First-principles data

r2SCAN+rVV10 run on (SF3)(BF4) (P31c) finished: magnetic moment = 0.00 Bohr magnetons per atom
r2SCAN run on PbP (I4mm) finished: magnetic moment = 0.00 Bohr magnetons per atom
r2SCAN+rVV10 run on Ca2Bi (I4/mmm, No. 139) finished: magnetic moment = 0.00 Bohr magnetons per atom
HSEsol run on wurtzite AlAs (P63mc) finished: magnetic moment = 0.00 Bohr magnetons per atom
r2SCAN run on Sn5TeS4 (Cmc21, No. 36) finished: magnetic moment = 0.00 Bohr magnetons per atom
r2SCAN+D4 run on (CO2)(BF3)(CF4)(ClO2F)2 (C2, No. 5) finished: magnetic moment = 0.00 Bohr magnetons per atom
r2SCAN run on ScHfInN (P-6m2, No. 187) finished: magnetic moment = 0.00 Bohr magnetons per atom
PBEsol run on V3Mo2Ge3 (P63/mcm, No. 193) finished: magnetic moment = 0.00 Bohr magnetons per atom
r2SCAN run on Ti3O5 (C2/m, No. 12) finished: magnetic moment = 0.00 Bohr magnetons per atom
HSE06 run on Pb2NiTeO6 (C2/m) finished: magnetic moment = 0.00 Bohr magnetons per atom
r2SCAN run on L12 ZrAl3 finished: magnetic moment = 0.00 Bohr magnetons per atom
r2SCAN run on MgGeTeO6 (P312, No. 149) finished: magnetic moment = 0.00 Bohr magnetons per atom
r2SCAN+rVV10 run on Ag3CdIn4 (I4/mmm, No. 139) finished: magnetic moment = 0.00 Bohr magnetons per atom
HSE06+D3 run on Al2BiP (I-42d, No. 122) finished: magnetic moment = 0.00 Bohr magnetons per atom
r2SCAN run on Cs2K4Pd3C6 (C2/m, No. 12) finished: magnetic moment = 0.00 Bohr magnetons per atom
HSE06+D3 run on Cd2ZnO3 (Cmc21, No. 36) finished: magnetic moment = 0.00 Bohr magnetons per atom
r2SCAN run on Be3TaBO7 (R3m, No. 160) finished: magnetic moment = 0.00 Bohr magnetons per atom
r2SCAN run on PbSnO2 (P4mm, No. 99) finished: magnetic moment = 0.00 Bohr magnetons per atom
r2SCAN run on Sc4Zr2Tc3Al3 (P-3m1, No. 164) finished: magnetic moment = 0.00 Bohr magnetons per atom
r2SCAN+rVV10 run on CoSbS (P213, No. 198) finished: magnetic moment = 0.00 Bohr magnetons per atom
HSE06 run on RhVO4 (P43, No. 78) finished: magnetic moment = 0.00 Bohr magnetons per atom
r2SCAN run on Ba2NbSbO6 (R3, No. 146) finished: magnetic moment = 0.00 Bohr magnetons per atom
HSEsol run on Ba3V2S8 (R-3m) finished: magnetic moment = 0.00 Bohr magnetons per atom
PBEsol run on BaSr2Hf6N9 (P-31m, No. 162) finished: magnetic moment = 0.00 Bohr magnetons per atom
r2SCAN run on CaLaZnNbN4 (I-4, No. 82) finished: magnetic moment = 0.00 Bohr magnetons per atom
r2SCAN run on CaN4 (P4/mbm, No. 127) finished: magnetic moment = 0.00 Bohr magnetons per atom
r2SCAN run on CdZnGa2 (P42/mnm) finished: magnetic moment = 0.00 Bohr magnetons per atom
r2SCAN+rVV10 run on LiZrRhSn (F-43m, No. 216) finished: magnetic moment = 0.00 Bohr magnetons per atom
r2SCAN+rVV10 run on In3Ga4AlSe12S8 (P1, No. 1) finished: magnetic moment = 0.00 Bohr magnetons per atom
r2SCAN run on ScPt2B (P6222, No. 180) finished: magnetic moment = 0.00 Bohr magnetons per atom
r2SCAN run on YWB4 (Cmmm, No. 65) finished: magnetic moment = 0.00 Bohr magnetons per atom
PBEsol run on Os4GaSi3 (P4/mmm, No. 123) finished: magnetic moment = 0.00 Bohr magnetons per atom